splitting of surface-bound SiH3Cl into adsorbed SiH2Cl and one hydrogen adatom on the silicon-terminated (110) face of Mo3Si precovered with 5.9 iodine atoms per square nanometer, 1.35 nm² surface supercell by rev-vdW-DF2 (remark: the layer rearranges into a higher form than its reference, and a lower one may exist; getting through the layer probably has a higher barrier) => Si-H distance in the transition state (breaking bond) 2.21 Å, magnitude of the transition state's imaginary frequency (rigid slab) 406 cm-1, net Bader charge on the adsorbate in the transition state -0.50 e, zero-point correction to the forward barrier -0.09 eV
the reaction SiH2I2* → SiHI2* + H* on Si-terminated tetragonal WSi2(112) precovered with 6.4 Br per nm², 1.24 nm² cell by rev-vdW-DF2 (remark: the layer has a lower arrangement that the search missed; the surface itself rearranges; the layer rearranges into a higher form than its reference, and a lower one may exist) => Si-H distance in the transition state (breaking bond) 1.76 Å, magnitude of the transition state's imaginary frequency (rigid slab) 270 cm-1, net Bader charge on the adsorbate in the transition state -0.26 e, zero-point correction to the forward barrier -0.12 eV